DFT results

r2SCAN+rVV10//rev-vdW-DF2 gives BH2 adsorbed on the Rh(111) surface with 1.3 preadsorbed acetylacetonate ligands per nm² (1.57 nm² cell, acac: acetylacetonate) (remark: the same calculation in rev-vdW-DF2 missed its lab check on clean surfaces; a bond is so stretched that an adsorbate may be little more than its pieces; the slab's lower magnetic state isn't used; the clean surface's cell may differ in width) an E_ads − E_ads(clean surface), positive if weaker of 0.00 eV.
rev-vdW-DF2 gives P-precovered Ru(0001) (5.9 P per nm²) with adsorbed Ru(PF3) (lateral cell area: 1.02 nm²) (remark: this method missed its lab check on clean surfaces; the surface itself rearranges; a bond is so stretched that an adsorbate may be little more than its pieces; a ligand is bound by another atom than usual) an E_ads − E_ads(clean surface), positive if weaker of -0.83 eV.